Calculated properties

| Formula | Case | Theory | Remark | 0 K thermochemical limit for the reaction [eV] |
|---|---|---|---|---|
| gas-phase ion-pair formation e⁻ + Ru(PhEt)(chd) → Ru(PhEt)⁻ + chd⁺ + e⁻ | PhEt: ethylbenzene, chd: 1,3-cyclohexadiene | r2SCAN-D4//ωB97X-D3(BJ) | not checked against measurements | 10.80 |
| gas-phase dissociative ionization e⁻ + SiH(NHMe) → SiH⁺ + NHMe + 2 e⁻ | - | PBE0-D3(BJ)//ωB97X-D3(BJ) | not checked against measurements | 12.26 |
| MoO(OH)⁺ formation from gas-phase MoO2(OH) (e⁻ + MoO2(OH) → MoO(OH)⁺ + O + 2e⁻) | - | B2GP-PLYP-D3(BJ)//ωB97X-D3(BJ) | not checked against measurements | 14.38 |
| dissociative electron ionisation of an isolated SnCl4(NH3) molecule giving neutral SnCl3(NH3), Cl⁺ and 2 outgoing electrons | - | PBE0-D3(BJ)//ωB97X-D3(BJ) | not checked against measurements | 16.29 |
| the gas-phase dissociative electron attachment e⁻ + ScI2(OH) → ScI2 + OH⁻ | - | r2SCAN-D4//ωB97X-D3(BJ) | not checked against measurements | 3.94 |
| gas-phase dissociative electron attachment e⁻ + Mo(Me-amd) → Mo⁻ + Me-amd | Me-amd: N,N'-dimethylacetamidinato | PBE0-D3(BJ)//ωB97X-D3(BJ) | not checked against measurements | 2.21 |
| gas-phase ion-pair formation e⁻ + n-C5H12 → CH3CH2CH2CH2CH2⁺ (rearranged) + H⁻ + e⁻ | parent molecule: pentane | B2GP-PLYP-D3(BJ)//ωB97X-D3(BJ) | not checked against measurements | 10.61 |
| the gas-phase dissociative electron attachment e⁻ + C2H5Br → CH2BrCH2⁻ (as loosely held pieces) + H | parent molecule: bromoethane | ωB97M-V//ωB97X-D3(BJ) | not checked against measurements | 1.03 |
| gas-phase ion-pair formation e⁻ + Hf(OiPr)4 → Hf(OiPr)3⁺ + OiPr⁻ + e⁻ | - | B2GP-PLYP-D3(BJ)//ωB97X-D3(BJ) | not checked against measurements | 9.14 |
| the gas-phase dissociative electron attachment e⁻ + GaCl2(NMe3) → GaCl(NMe3)⁻ + Cl | - | PBE0-D3(BJ)//ωB97X-D3(BJ) | not checked against measurements | 2.70 |
| MoS⁺ formation from gas-phase MoSF (e⁻ + MoSF → MoS⁺ + F + 2e⁻) | - | ωB97M-V//ωB97X-D3(BJ) | not checked against measurements | 13.00 |
| dissociative electron attachment to gas-phase WFCl yielding WCl⁻ + F | - | r2SCAN-D4//ωB97X-D3(BJ) | not checked against measurements; a ground state's spin is unsure | 4.38 |